DFT results

| compound | symmetry | case | method | remark | surface energy [J/m2] |
|---|---|---|---|---|---|
| Sc2RuSn | P4/mmm, #123 | (110) surface, t_film = 9.1 Å | LDA | doubtful: it includes the strain energy of another functional's geometry | 1.64 |
| HfTi4N5 | I4/mmm | (110) surface, 8.6 Å film | HSE06 | doubtful: it includes the strain energy of another functional's geometry | 1.37 |
| monoclinic ruthenium tetraphosphide | - | (010) surface, t_film = 7.0 Å | r²SCAN+rVV10 | doubtful: it includes the strain energy of another functional's geometry | 2.17 |
| Co8Au | I4/mmm, #139 | (001) surface, t_film = 5.3 Å | EAM (force field) | - | 1.92 |
| La8AgSn2 | C2/m, #12 | (010) surface, t_film = 8.0 Å | PBEsol | - | 0.82 |
| Ag5F4Br | I4/m, #87 | (100) surface, t_film = 7.8 Å | r2SCAN | doubtful: the cells may differ in a second way, such as a distortion that only some of them made, so their differences needn't come from the stated change | 0.35 |
| ordered Sn0.2Ge0.8S0.4Te0.6 | R3m, #160 | (11-20) surface, t_film = 8.1 Å | PET-OMAD-S (machine-learned potential) | - | 0.26 |
| LaSc2Ga2 | I4/mmm | (100) surface, 4.4 Å film | r2SCAN | - | 1.18 |